First-principles data

Within rVV10, cubic C [#227] is found to have a density of 3.465 g/cm³, a mean distance to the nearest neighbour of 1.552 Å, a lattice constant a of 3.584 Å and a shortest distance from C to another atom of 1.552 Å. Experiment gives it a density of 3.52 g/cm³ (diamond, CVD) and a = 3.567 Å (diamond, 298 K, recovered after high-pressure laser heating, powder XRD).
KLaTi2O6 [P4/mmm] (-2.4% biaxial strain in the (001) plane, other dimensions held) was studied in PBE (remark: doubtful), where its hole mass (harmonic mean over directions) equals 1.171 m_e.
Within LDA, cubic SrTiO3 [Pm-3m] (-1.5% uniaxial strain along [111]) is found to have a calculated smallest direct gap of 2.029 eV. Experimentally, unstrained SrTiO3 (cubic perovskite, Pm-3m) has a smallest direct gap of 3.75 eV (Γ-Γ).
Within r2SCAN, rhombohedral AlGa2InO6 [#146] (-1.5% uniaxial strain along [0001]) is found to have a hole mass (harmonic mean over directions) of 1.758 m_e.
Within HSE06, a sheet of Sn3GeSSe2Te (on the lattice of Pb3GeSSe2Te) is found to have a calculated smallest direct gap of 1.414 eV.
Within PBE, trigonal Al6NP5 [#157] (+1.2% biaxial strain in the (0001) plane) is found to have a volume of 19.3 Å³ per atom.
rhombohedral Br12Cs4InNb [#166] (+1.6% uniaxial strain along [11-20], other dimensions held) was studied in PBE (remark: doubtful), where its hole mass (harmonic mean over directions) equals 2.291 m_e.
cubic Ge2In2O7 was studied in MS2, where its calculated band gap equals 1.28 eV. Experimentally, Ge2In2O7 (C2/m) has a band gap of 4.43 eV.